Simulation summary

pair of neutral F and Pt atoms in vacuum, b = 0 trajectory on the lowest electronic state found, as a function of relative translational energy by scalar-relativistic r2SCAN (remark: not checked against measurements; lacks spin-orbit coupling, which matters here) -> r$_{min}$ at 1 eV 1.451 Å, r$_{min}$ at 3 eV 1.403 Å, r$_{min}$ at 10 eV 1.294 Å, r$_{min}$ at 30 eV 1.138 Å, r$_{min}$ at 100 eV 0.920 Å, r$_{min}$ at 300 eV 0.711 Å
gaseous AlH3(py), name: trihydrido(pyridine)aluminium by ωB97X-D3(BJ) -> r(Al-H) (center to ligand) 1.604 Å, internuclear separation R(Al–N) 2.037 Å, θ$_{min}$(H–Al–H) 116 deg, ∠(H–Al–H)_max 118 deg, minimum bond angle θ(H–Al–N) 100 deg, largest ∠H–Al–N 101 deg
gas-phase dissociation 1,2,4,5-C6H2F4 → C6H2F3 (SMILES Fc1[c]cc(F)c(F)c1) + F, parent molecule: 1,2,4,5-tetrafluorobenzene by PBE0-D3(BJ)//ωB97X-D3(BJ) (remark: not checked against measurements) -> bond dissociation energy (BDE) at 0 K 5.26 eV
the reaction CCHCHCO* → CCHCHC* + O* on Rh(211) by rev-vdW-DF2 -> r(C···O) of the scissile bond in the transition structure 1.86 Å, ν‡ (magnitude of the imaginary frequency, fixed slab) 460 1/cm, net Bader charge of the adsorbate at the transition state -1.15 e, ZPE correction to the forward barrier -0.02 eV
low quartz (SiO$_{2}$), O-site Se, charge 0, atom: O with 2 Si at 1.61 to 1.63 Å, 3.3 Å from the defect by PBEsol ΔSCF on r2SCAN geometries (remark: such values missed their lab check) -> change in oxygen 1s binding energy from its perfect-crystal value 0.01 eV
GeH$_{4}$ adsorbed at the hydroxylated (001) surface of anatase TiO$_{2}$, with a terminal OH density of 4.7 nm⁻², associative (non-dissociative) adsorption at 0.78 nm⁻² by r2SCAN+rVV10 (remark: the real surface's reconstruction is left out) -> slab deformation energy 0.00 eV, E$_{def}$(adsorbate) 0.00 eV, interaction energy (E$_{int}$) of the distorted fragments, adsorbate and surface -0.26 eV, nonlocal dispersion contribution to the adsorption energy -0.15 eV, change in zero-point energy upon adsorption 0.03 eV, highest harmonic wavenumber of the adsorbate 2176 1/cm
Sc-doped wurtzite AlN with Sc on 41.7% of cation sites, filling adjacent (0001) planes one after another, single-domain configuration, supercell of Al$_{28}$Sc$_{20}$N$_{48}$, σ$_{ij}$ = 0 for all components by LDA -> C$_{11}$ 294 GPa, C$_{12}$ 133 GPa, C$_{13}$ 139 GPa, C$_{33}$ 222 GPa, C$_{44}$ 73 GPa
underdense amorphous InGaZnO$_{4}$ of density 5.53 g/cm³, O atom (bonded to 2 In and 1 Zn; 3.03 Å from the defect) at interstitial H (charge -1; as a hydroxyl; nearest metals Ga at 2.4 Å, Zn at 2.5 Å, In at 3.1 Å, Ga at 3.4 Å and Zn at 3.6 Å) by r2SCAN (remark: such values missed their lab check; a learned potential made the glass; metals trap two of the electrons, and in HSE06 such forms are almost never as stable as charge +1; includes a lasting rearrangement of the glass) -> nuclear quadrupole coupling constant C_Q of ¹⁷O 4.04 MHz, quadrupolar asymmetry parameter η$_{Q}$ 0.88